First-principles data

SnGe8Si3 in #156, As on the Ge site (As(Ge)) (site 1 of 8), substituted fraction x = 1/32; HSE (remark: doubtful: it includes the strain energy of another functional's geometry); substitution energy: 0.50 eV